Simulation summary

With HSE06, we obtain for lithium azide (LiN3) (space group C2/m) a magnetic moment per atom of 0.00 Bohr magnetons per atom. With r2SCAN, we obtain for LaScSi₂H₂ (space group Amm2, #38) a magnetic moment per atom of 0.00 Bohr magnetons per atom. Calculations on bismuth niobate (BiNbO₄) (space group C2/c, #15) with r2SCAN+rVV10 yield a magnetic moment per atom of 0.00 Bohr magnetons per atom. Calculations on Mg₄BeSi₁₀O₂₅ (space group Ccc2, #37) with r2SCAN yield a magnetic moment per atom of 0.00 Bohr magnetons per atom. With PBEsol, we obtain for the Th-Ru compound Th₃Ru (space group Cmcm, #63) a magnetic moment per atom of 0.00 Bohr magnetons per atom. With r2SCAN, we obtain for Mg2PdAs (space group Fm-3m) a magnetic moment per atom of 0.00 Bohr magnetons per atom. Calculations on NaTiO(AsO4) (space group Pna21) with r2SCAN yield a magnetic moment per atom of 0.00 Bohr magnetons per atom. Calculations on LiLa2SbO6 (space group R-3) with PBEsol yield a magnetic moment per atom of 0.00 Bohr magnetons per atom.